Relaxed structures from a DFT study of these cases:
- the reaction Al* + F* + Hacnac(g) → Al(acnac)* + HF(g) (acnac = 4-iminopent-2-en-2-olate) at a top Al atom (originally bonded to 3 F and 3 O) on fluorinated α-Al2O3(0001), with 10.2 F per nm²
- the reaction Al(acnac)* + 2 F* → Al vacancy + AlF2(acnac)(g) (acnac = 4-iminopent-2-en-2-olate) at a top Al atom (originally bonded to 3 F and 3 O) on fluorinated α-Al2O3(0001), with 10.2 F per nm²
- the reaction Al* + 3 F* → Al vacancy + AlF3(g) at a top Al atom (originally bonded to 3 F and 3 O) on fluorinated α-Al2O3(0001), with 10.2 F per nm²
- the reaction Al* + 3 F* + Hacnac(g) → Al vacancy + AlF2(acnac)(g) + HF(g) (acnac = 4-iminopent-2-en-2-olate) at a top Al atom (originally bonded to 3 F and 3 O) on fluorinated α-Al2O3(0001), with 10.2 F per nm²
- a top Al atom (originally bonded to 3 F and 3 O) carrying 1 acnac (the surface has 1 F fewer; acnac = 4-iminopent-2-en-2-olate) on fluorinated α-Al2O3(0001), with 10.2 F per nm²

They can include metastable forms and reference structures, such as a clean host or a free molecule. Learned potentials proposed many of the starting structures, and made any amorphous part.

A slab (Al56C5F27H8NO71), relaxed in r2SCAN+rVV10 with the first 42 atoms held:
168
Lattice="12.5758 0 0 -6.2879 10.891 0 0 0 30" pbc="T T F"
F 8.126 1.446 6.001
F 3.639 3.002 6.001
F -0.848 4.56 6
F 7.23 6.113 6.001
F 2.74 7.672 6
F -1.755 9.225 6
F 6.331 10.783 6
Al 0.031 0.167 7.603
Al 8.114 1.724 7.604
Al 3.624 3.28 7.603
Al -0.867 4.836 7.604
Al 7.217 6.391 7.604
Al 2.726 7.947 7.604
Al -1.766 9.503 7.603
F 8.436 0.029 8.319
F 3.944 1.584 8.319
F -0.547 3.14 8.318
F 7.538 4.697 8.318
F 3.046 6.253 8.318
F -1.445 7.808 8.318
F 6.639 9.364 8.318
O 11.106 0.622 8.385
O 1.325 1.072 8.357
O 6.614 2.178 8.385
O 9.409 2.628 8.357
O 2.123 3.734 8.385
O 4.918 4.184 8.357
O -2.368 5.29 8.385
O 0.427 5.74 8.357
O 5.716 6.846 8.385
O -4.065 7.295 8.357
O 1.225 8.402 8.385
O 4.02 8.852 8.357
O -3.267 9.957 8.384
O -0.472 10.407 8.357
Al 5.508 1.033 9.221
Al 1.017 2.589 9.221
Al 9.102 4.145 9.221
Al 4.61 5.701 9.221
Al 0.118 7.257 9.221
Al -4.372 8.813 9.221
Al 3.712 10.369 9.221
Al 2.672 0.478 9.543
Al 10.749 2.032 9.535
Al -2.725 6.694 9.537
Al 5.358 8.245 9.534
Al 0.867 9.808 9.54
Al 6.247 3.58 9.551
Al 1.765 5.132 9.552
O 4.299 0.11 10.476
O 6.816 0.521 10.494
O 9.611 0.903 10.465
O -0.205 1.674 10.458
O 2.326 2.086 10.494
O 5.121 2.452 10.49
O 7.878 3.226 10.46
O 10.413 3.645 10.485
O 0.625 4.013 10.484
O 3.383 4.778 10.472
O 5.914 5.193 10.471
O 8.716 5.57 10.469
O -1.106 6.339 10.469
O 1.42 6.754 10.491
O 4.219 7.123 10.466
O 6.99 7.888 10.453
O -3.059 8.307 10.483
O -0.264 8.688 10.478
O 2.495 9.438 10.467
O 5.019 9.856 10.474
O -4.75 10.237 10.457
Al 0.027 0.015 11.258
Al 8.087 1.574 11.29
Al 3.603 3.125 11.35
Al -0.889 4.688 11.314
Al 7.187 6.228 11.279
Al 2.714 7.773 11.299
Al -1.78 9.352 11.287
Al 0.902 2.603 11.839
Al 8.95 4.177 11.815
Al 4.46 5.682 11.826
Al -0.003 7.248 11.82
Al -4.478 8.801 11.802
Al 3.586 10.348 11.783
Al 5.372 1.055 11.865
O 8.392 0.146 12.646
O 11.184 0.48 12.58
O 1.082 0.945 12.631
O 9.193 2.531 12.608
O 4.695 4.058 12.637
O 7.437 4.799 12.646
O 0.2 5.608 12.639
O 5.765 6.732 12.601
O 8.309 7.149 12.62
O 1.283 8.306 12.641
O 3.799 8.703 12.643
O 6.579 9.456 12.596
O -3.193 9.853 12.617
O 3.854 1.67 12.69
O 6.699 2.051 12.673
O -0.635 3.225 12.685
O 2.185 3.609 12.667
O -2.305 5.145 12.669
O 2.956 6.36 12.675
O -1.505 7.922 12.656
O -0.671 10.291 12.714
Al 10.767 2.055 13.411
Al 5.452 8.32 13.522
Al 0.969 9.908 13.531
Al 2.662 0.551 13.597
Al -2.656 6.79 13.589
Al 6.273 3.663 13.658
Al 1.804 5.202 13.663
Al 6.239 10.825 13.839
Al 8.064 1.636 13.907
Al -0.954 4.66 13.937
Al 7.101 6.235 13.85
Al 2.601 7.783 13.899
Al -1.88 9.334 13.873
Al 3.499 3.091 13.986
F 7.022 0.41 14.714
O 9.651 1.164 14.744
F 5.084 2.747 14.747
F 8.707 5.681 14.693
O 6.794 7.766 14.696
O -3.008 8.238 14.721
O 5.087 9.702 14.665
F -2.254 10.808 14.737
O -0.432 1.41 14.843
O 2.406 1.948 14.805
O 7.702 3.123 14.804
F 0.578 4.284 14.759
O 3.189 4.659 14.798
O 6.014 5.15 14.756
O -1.327 6.2 14.779
O 1.481 6.701 14.766
F 4.152 7.239 14.833
F -0.33 8.842 14.834
O 2.3 9.334 14.792
O 10.525 3.506 14.926
O -4.849 10.506 14.865
Al 3.621 10.356 15.268
Al -4.542 8.795 15.422
Al 4.496 5.549 15.502
Al -0.036 7.12 15.504
Al 8.902 4.029 15.692
Al 1.152 1.353 15.862
Al 10.871 1.991 16.054
F 10.492 0.223 16.772
H 8.07 6.134 16.836
F -0.281 2.385 16.988
O 9.525 2.793 17.066
N 8.34 5.183 17.079
F 4.574 5.783 17.135
F -0.086 7.336 17.131
F -4.556 8.496 17.058
F 1.637 0.772 17.332
C 8.076 4.93 18.337
C 9.215 2.739 18.373
H 9.322 0.656 18.81
H 7.61 6.958 18.815
H 6.277 5.819 18.95
H 10.838 1.519 19.011
C 8.465 3.711 18.956
C 9.757 1.596 19.149
C 7.349 5.951 19.14
H 8.231 3.591 20.003
H 9.542 1.727 20.206
H 7.53 5.833 20.206

A slab (Al56C5F27H8NO71), relaxed in r2SCAN+rVV10 with the first 42 atoms held:
168
Lattice="12.5758 0 0 -6.2879 10.891 0 0 0 30" pbc="T T F"
F 8.126 1.446 6.001
F 3.639 3.002 6.001
F -0.848 4.56 6
F 7.23 6.113 6.001
F 2.74 7.672 6
F -1.755 9.225 6
F 6.331 10.783 6
Al 0.031 0.167 7.603
Al 8.114 1.724 7.604
Al 3.624 3.28 7.603
Al -0.867 4.836 7.604
Al 7.217 6.391 7.604
Al 2.726 7.947 7.604
Al -1.766 9.503 7.603
F 8.436 0.029 8.319
F 3.944 1.584 8.319
F -0.547 3.14 8.318
F 7.538 4.697 8.318
F 3.046 6.253 8.318
F -1.445 7.808 8.318
F 6.639 9.364 8.318
O 11.106 0.622 8.385
O 1.325 1.072 8.357
O 6.614 2.178 8.385
O 9.409 2.628 8.357
O 2.123 3.734 8.385
O 4.918 4.184 8.357
O -2.368 5.29 8.385
O 0.427 5.74 8.357
O 5.716 6.846 8.385
O -4.065 7.295 8.357
O 1.225 8.402 8.385
O 4.02 8.852 8.357
O -3.267 9.957 8.384
O -0.472 10.407 8.357
Al 5.508 1.033 9.221
Al 1.017 2.589 9.221
Al 9.102 4.145 9.221
Al 4.61 5.701 9.221
Al 0.118 7.257 9.221
Al -4.372 8.813 9.221
Al 3.712 10.369 9.221
Al 2.671 0.476 9.541
Al 10.751 2.032 9.538
Al 6.249 3.583 9.544
Al -2.725 6.693 9.537
Al 5.358 8.246 9.539
Al 0.868 9.805 9.539
Al 1.763 5.132 9.554
O 4.302 0.103 10.469
O 6.818 0.517 10.487
O 9.616 0.904 10.472
O -0.204 1.67 10.469
O 2.323 2.082 10.49
O 5.125 2.451 10.472
O 7.877 3.23 10.452
O 10.414 3.643 10.487
O 0.62 4.009 10.488
O 3.383 4.779 10.466
O 5.912 5.199 10.47
O 8.716 5.573 10.47
O -1.107 6.336 10.471
O 1.42 6.751 10.489
O 4.218 7.126 10.467
O 6.987 7.894 10.458
O -3.061 8.305 10.48
O -0.264 8.682 10.475
O 2.498 9.441 10.467
O 5.019 9.865 10.489
O -4.749 10.241 10.467
Al 0.031 0.016 11.283
Al 8.083 1.577 11.283
Al 3.609 3.123 11.325
Al -0.895 4.689 11.322
Al 7.185 6.232 11.291
Al 2.712 7.776 11.299
Al -1.777 9.342 11.283
Al 5.388 1.041 11.842
Al 0.896 2.606 11.842
Al 8.939 4.186 11.809
Al 4.463 5.691 11.826
Al -0.004 7.236 11.823
Al -4.485 8.798 11.807
Al 3.593 10.355 11.796
O 8.388 0.141 12.64
O 11.195 0.509 12.628
O 3.875 1.669 12.642
O 6.696 2.04 12.645
O 9.171 2.535 12.59
O 4.696 4.057 12.619
O 7.426 4.812 12.628
O 0.198 5.592 12.64
O 5.765 6.743 12.611
O 8.306 7.156 12.624
O 1.284 8.295 12.631
O 6.583 9.476 12.623
O -3.184 9.843 12.608
O 1.08 0.958 12.665
O -0.637 3.206 12.714
O 2.189 3.602 12.658
O -2.306 5.13 12.675
O 2.957 6.358 12.668
O -1.508 7.906 12.658
O 3.803 8.71 12.651
O -0.668 10.276 12.702
Al 10.705 2.093 13.418
Al 2.713 0.545 13.521
Al 5.456 8.329 13.542
Al 0.97 9.894 13.523
Al 6.275 3.669 13.631
Al -2.664 6.77 13.608
Al 1.804 5.191 13.66
Al 8.048 1.623 13.898
Al 3.533 3.102 13.946
Al 7.1 6.237 13.874
Al 2.601 7.769 13.896
Al -1.871 9.308 13.872
Al 6.223 10.854 13.893
Al -0.958 4.642 13.96
F 7.019 0.401 14.712
O 9.673 1.131 14.708
F 5.099 2.735 14.717
O 7.679 3.138 14.731
O 5.996 5.147 14.749
F 8.691 5.683 14.671
O 6.799 7.771 14.722
O -3.002 8.226 14.733
O 5.086 9.711 14.69
F -2.228 10.794 14.714
O 2.502 1.911 14.752
F 0.581 4.267 14.771
O 3.191 4.647 14.777
O -1.32 6.188 14.784
O 1.482 6.685 14.755
F 4.151 7.24 14.833
F -0.328 8.826 14.83
O 2.282 9.314 14.78
O 10.51 3.467 14.928
O -4.807 10.497 14.868
O -0.364 1.393 15.123
Al 3.594 10.325 15.285
Al 4.484 5.541 15.51
Al -0.027 7.106 15.511
Al -4.524 8.767 15.454
Al 8.864 4.007 15.674
Al 1.328 1.207 15.768
Al 10.747 1.941 16.141
F 10.327 0.137 16.822
O 9.151 2.527 16.871
F 8.681 5.011 16.993
F 4.464 5.74 17.14
F -0.018 7.33 17.136
F -4.545 8.932 17.095
F 1.497 1.382 17.399
N -0.942 2.537 17.703
H 0.069 2.615 17.74
H 6.823 1.786 17.825
H 6.925 3.537 17.984
C 8.775 2.537 18.154
C 7.313 2.592 18.377
C -1.47 2.63 18.9
C 9.709 2.518 19.142
H 7.066 2.522 19.433
H 0.467 2.801 19.815
C -0.585 2.9 20.073
H 9.37 2.531 20.167
H -0.768 3.917 20.431
H -0.825 2.221 20.892

A slab (Al56C5F27H8NO71), relaxed in r2SCAN+rVV10 with the first 42 atoms held:
168
Lattice="12.5758 0 0 -6.2879 10.891 0 0 0 30" pbc="T T F"
F 8.126 1.446 6.001
F 3.639 3.002 6.001
F -0.848 4.56 6
F 7.23 6.113 6.001
F 2.74 7.672 6
F -1.755 9.225 6
F 6.331 10.783 6
Al 0.031 0.167 7.603
Al 8.114 1.724 7.604
Al 3.624 3.28 7.603
Al -0.867 4.836 7.604
Al 7.217 6.391 7.604
Al 2.726 7.947 7.604
Al -1.766 9.503 7.603
F 8.436 0.029 8.319
F 3.944 1.584 8.319
F -0.547 3.14 8.318
F 7.538 4.697 8.318
F 3.046 6.253 8.318
F -1.445 7.808 8.318
F 6.639 9.364 8.318
O 11.106 0.622 8.385
O 1.325 1.072 8.357
O 6.614 2.178 8.385
O 9.409 2.628 8.357
O 2.123 3.734 8.385
O 4.918 4.184 8.357
O -2.368 5.29 8.385
O 0.427 5.74 8.357
O 5.716 6.846 8.385
O -4.065 7.295 8.357
O 1.225 8.402 8.385
O 4.02 8.852 8.357
O -3.267 9.957 8.384
O -0.472 10.407 8.357
Al 5.508 1.033 9.221
Al 1.017 2.589 9.221
Al 9.102 4.145 9.221
Al 4.61 5.701 9.221
Al 0.118 7.257 9.221
Al -4.372 8.813 9.221
Al 3.712 10.369 9.221
Al 2.672 0.478 9.541
Al 10.749 2.033 9.532
Al -2.727 6.692 9.539
Al 5.359 8.244 9.535
Al 0.868 9.808 9.54
Al 6.248 3.581 9.551
Al 1.766 5.133 9.551
O 4.299 0.109 10.477
O 6.815 0.521 10.494
O 9.611 0.902 10.463
O -0.204 1.674 10.454
O 2.327 2.086 10.491
O 5.122 2.452 10.488
O 7.877 3.227 10.459
O 10.413 3.645 10.482
O 0.625 4.013 10.48
O 3.384 4.779 10.47
O 5.914 5.196 10.476
O 8.714 5.571 10.474
O -1.106 6.34 10.469
O 1.42 6.755 10.49
O 4.222 7.123 10.468
O 6.99 7.887 10.458
O -3.061 8.307 10.485
O -0.265 8.688 10.479
O 2.495 9.437 10.467
O 5.02 9.854 10.473
O -4.75 10.237 10.458
Al 0.026 0.016 11.252
Al 8.088 1.575 11.289
Al 3.605 3.127 11.341
Al -0.89 4.687 11.31
Al 7.186 6.228 11.299
Al 2.715 7.771 11.298
Al -1.78 9.35 11.287
Al 0.903 2.605 11.831
Al 8.946 4.181 11.818
Al 4.466 5.684 11.83
Al -0.006 7.248 11.822
Al -4.48 8.797 11.804
Al 3.585 10.346 11.783
Al 5.377 1.055 11.863
O 8.389 0.144 12.638
O 11.188 0.48 12.57
O 1.081 0.946 12.627
O 9.19 2.531 12.6
O 4.695 4.055 12.637
O 0.202 5.607 12.637
O 5.769 6.731 12.619
O 8.306 7.154 12.631
O 1.281 8.306 12.642
O 3.799 8.704 12.645
O 6.581 9.452 12.606
O -3.197 9.854 12.621
O 3.857 1.67 12.683
O 6.698 2.051 12.673
O -0.631 3.225 12.675
O 2.186 3.609 12.658
O 7.435 4.8 12.653
O -2.304 5.145 12.667
O 2.957 6.361 12.67
O -1.509 7.92 12.661
O -0.674 10.29 12.717
Al 10.763 2.06 13.394
Al 5.45 8.314 13.537
Al 0.973 9.909 13.528
Al 2.665 0.557 13.578
Al -2.666 6.779 13.608
Al 6.279 3.665 13.67
Al 1.806 5.203 13.655
Al 6.229 10.821 13.828
Al 8.064 1.635 13.907
Al -0.954 4.66 13.931
Al 7.111 6.229 13.891
Al 2.604 7.784 13.896
Al -1.88 9.331 13.87
Al 3.51 3.1 13.968
F 7.022 0.406 14.713
O 9.658 1.143 14.713
F 5.082 2.739 14.745
F 8.7 5.689 14.698
O 6.797 7.771 14.731
O -3.004 8.24 14.729
O 5.086 9.704 14.671
F -2.262 10.804 14.744
O -0.44 1.41 14.831
O 2.415 1.955 14.791
O 7.707 3.123 14.804
F 0.58 4.283 14.758
O 3.185 4.657 14.786
O 5.999 5.146 14.769
O -1.318 6.2 14.777
O 1.486 6.701 14.762
F 4.158 7.244 14.823
F -0.334 8.845 14.845
O 2.298 9.331 14.794
O 10.54 3.498 14.902
O -4.857 10.532 14.875
Al 3.617 10.351 15.282
Al -4.532 8.8 15.417
Al 4.482 5.548 15.514
Al -0.031 7.127 15.493
Al 8.92 3.994 15.72
Al 1.138 1.368 15.811
Al 10.845 1.977 16.02
F 10.509 0.236 16.775
O -0.154 2.389 16.949
F 9.502 2.626 16.931
F 8.722 4.978 17.042
F 4.424 5.787 17.14
F -0.064 7.308 17.129
F -4.435 8.923 17.077
N 1.874 0.786 17.445
H -3.931 10.78 17.444
H -0.703 4.923 17.639
C 0.146 3.031 18.092
C -0.722 4.178 18.44
H -1.764 3.864 18.547
C 1.94 1.416 18.586
C 1.195 2.607 18.847
H -0.394 4.657 19.359
H -3.08 10.794 19.433
C 2.814 0.889 19.676
H 3.651 1.577 19.82
H 1.41 3.146 19.758
H 2.269 0.845 20.619

A slab (Al56C5F27H8NO71), relaxed in r2SCAN+rVV10 with the first 42 atoms held:
168
Lattice="12.5758 0 0 -6.2879 10.891 0 0 0 30" pbc="T T F"
F 8.126 1.446 6.001
F 3.639 3.002 6.001
F -0.848 4.56 6
F 7.23 6.113 6.001
F 2.74 7.672 6
F -1.755 9.225 6
F 6.331 10.783 6
Al 0.031 0.167 7.603
Al 8.114 1.724 7.604
Al 3.624 3.28 7.603
Al -0.867 4.836 7.604
Al 7.217 6.391 7.604
Al 2.726 7.947 7.604
Al -1.766 9.503 7.603
F 8.436 0.029 8.319
F 3.944 1.584 8.319
F -0.547 3.14 8.318
F 7.538 4.697 8.318
F 3.046 6.253 8.318
F -1.445 7.808 8.318
F 6.639 9.364 8.318
O 11.106 0.622 8.385
O 1.325 1.072 8.357
O 6.614 2.178 8.385
O 9.409 2.628 8.357
O 2.123 3.734 8.385
O 4.918 4.184 8.357
O -2.368 5.29 8.385
O 0.427 5.74 8.357
O 5.716 6.846 8.385
O -4.065 7.295 8.357
O 1.225 8.402 8.385
O 4.02 8.852 8.357
O -3.267 9.957 8.384
O -0.472 10.407 8.357
Al 5.508 1.033 9.221
Al 1.017 2.589 9.221
Al 9.102 4.145 9.221
Al 4.61 5.701 9.221
Al 0.118 7.257 9.221
Al -4.372 8.813 9.221
Al 3.712 10.369 9.221
Al 2.672 0.477 9.54
Al 10.751 2.032 9.538
Al 6.25 3.583 9.545
Al -2.726 6.693 9.539
Al 5.359 8.246 9.537
Al 0.867 9.806 9.539
Al 1.763 5.132 9.553
O 4.302 0.104 10.469
O 6.817 0.518 10.489
O 9.616 0.904 10.472
O -0.204 1.671 10.467
O 2.324 2.083 10.49
O 5.126 2.452 10.474
O 7.878 3.228 10.455
O 10.414 3.643 10.488
O 0.621 4.01 10.487
O 3.383 4.779 10.465
O 5.913 5.198 10.47
O 8.716 5.572 10.472
O -1.108 6.336 10.472
O 1.419 6.751 10.488
O 4.218 7.126 10.465
O 6.987 7.892 10.458
O -3.061 8.305 10.482
O -0.266 8.682 10.476
O 2.496 9.441 10.465
O 5.019 9.865 10.487
O -4.749 10.241 10.465
Al 0.032 0.017 11.279
Al 8.085 1.576 11.287
Al 3.61 3.123 11.325
Al -0.894 4.687 11.323
Al 7.185 6.23 11.293
Al 2.71 7.776 11.293
Al -1.779 9.344 11.286
Al 5.389 1.044 11.844
Al 0.898 2.607 11.84
Al 8.941 4.183 11.815
Al 4.463 5.689 11.824
Al -0.01 7.237 11.823
Al -4.485 8.797 11.806
Al 3.593 10.356 11.792
O 8.389 0.141 12.64
O 11.194 0.506 12.625
O 3.875 1.671 12.641
O 9.178 2.532 12.6
O 4.697 4.057 12.622
O 7.426 4.81 12.633
O 0.197 5.595 12.641
O 5.765 6.739 12.608
O 8.305 7.156 12.628
O 1.28 8.296 12.628
O 3.8 8.711 12.645
O 6.582 9.474 12.619
O -3.187 9.843 12.61
O 1.08 0.956 12.656
O 6.699 2.042 12.65
O -0.634 3.21 12.71
O 2.19 3.606 12.656
O -2.307 5.131 12.68
O 2.955 6.357 12.664
O -1.513 7.906 12.666
O -0.671 10.276 12.702
Al 10.72 2.089 13.425
Al 2.709 0.549 13.524
Al 5.454 8.326 13.531
Al 0.966 9.896 13.518
Al 6.278 3.669 13.642
Al -2.671 6.769 13.62
Al 1.804 5.191 13.657
Al 8.048 1.626 13.904
Al 3.536 3.105 13.945
Al 7.101 6.234 13.878
Al 2.597 7.768 13.883
Al -1.877 9.31 13.876
Al 6.225 10.853 13.885
Al -0.959 4.645 13.959
F 7.018 0.397 14.707
O 9.67 1.117 14.714
O 2.491 1.922 14.742
F 5.099 2.735 14.716
O 7.685 3.14 14.744
F 8.683 5.689 14.683
O 6.789 7.771 14.718
O -3.009 8.233 14.747
O 5.087 9.705 14.685
F -2.232 10.799 14.714
F 0.581 4.272 14.773
O 3.192 4.65 14.782
O 5.993 5.149 14.756
O -1.32 6.191 14.787
O 1.484 6.686 14.752
F 4.152 7.249 14.81
F -0.334 8.827 14.839
O 2.274 9.306 14.776
O 10.528 3.469 14.935
O -4.811 10.504 14.864
O -0.372 1.399 15.089
Al 3.587 10.314 15.268
Al -4.539 8.775 15.449
Al 4.481 5.555 15.504
Al -0.025 7.109 15.504
Al 8.869 3.987 15.717
Al 1.315 1.229 15.765
Al 10.717 1.943 16.124
F 9.169 2.548 16.797
O 10.373 0.167 16.861
F 8.816 5.014 17.018
F 4.433 5.879 17.118
F 0.006 7.306 17.135
F -4.673 8.904 17.093
H 5.093 8.549 17.247
F 1.587 1.27 17.385
N -0.943 2.504 17.686
H -0.689 3.48 17.803
H 3.467 8.747 17.924
C 4.68 10.502 17.938
C 4.517 9.035 18.043
C -0.628 1.774 18.723
C 11.67 0.371 18.814
H 4.886 8.648 18.988
H 5.814 10.744 19.658
H 0.233 3.453 19.752
C 0.096 2.38 19.875
H 1.076 1.904 19.952
H -0.44 2.185 20.805
